First-principles data

Q: What does r2SCAN+U give for V2MgCu2O8 (C2/m, No. 12)?
A: The principal component of the electric field gradient at the copper site is -16.4 ×10²¹ V/m², the EFG asymmetry (Cu) is 0.07, the unsigned quadrupole coupling constant (QCC) of Cu is 87.3 MHz, the highest ν_NQR(Cu) is 43.7 MHz, the principal component of the electric field gradient at the magnesium site is 0.83 ×10²¹ V/m² and the EFG asymmetry (Mg) is 0.69.

Task: estimate the DFT-r2SCAN result for YCoC2 (Amm2).
Answer: elastic stiffness C11 233 GPa, elastic stiffness C12 81.2 GPa, elastic stiffness C13 97.9 GPa, elastic stiffness C22 410 GPa, elastic stiffness C23 174 GPa and elastic stiffness C33 339 GPa